First-principles data

r²SCAN run on TiSBr (Pmmn, #59) finished: distance of the first peak above the first inflection = 2.1 eV